Calculated properties

Within r2SCAN+U, In2V2O7 in Fd-3m is found to have an average electron effective mass of 0.68 m_0.